Computed values

Calculations on the Σ3 (111)[1$\bar{1}$0] symmetric tilt CSL boundary in CsCl-type RuAl with Ru substituted by Co (one solute atom per 0.62 nm²) with r2SCAN (remark: not checked against measurements) yield a segregation energy at the most stable site, relative to a substitutional site in bulk RuAl (negative = favorable segregation) of -0.15 eV.